First-principles data

When the neutral Ga vacancy in Sr5Ga2Sn [No. 69] (32-atom supercell) is calculated with HSE, the density of states within about 0.4 eV of the Fermi level is 0.631 states/eV per atom.

We ran r²SCAN on a neutral Pd vacancy (next to 8 Pd and 4 Sn) in CrPd6Sn [P4/mmm] (32-atom cell) and found that its density of states within about 0.4 eV of the Fermi level is 0.865 states/eV per atom, its spin polarisation near the Fermi level is 40.85 %, its net spin moment of the cell is 13.45 μB and its largest spin moment on one atom is 3.516 μB.

We ran HSE on an In atom occupying a Fe lattice site in MnFe2Si [No. 225] (with 12.5% indium) and found that its density of states within about 0.4 eV of the Fermi level is 0.457 states/eV per atom, its spin polarisation near the Fermi level is -36.44 %, its net spin moment of the cell is 29.67 μB and its largest spin moment on one atom is 3.642 μB.

We ran r2SCAN+SOC on a neutral B interstitial in Zr [Fm-3m] (27-atom cell) and found that its density of states within about 0.4 eV of the Fermi level is 1.291 states/eV per atom.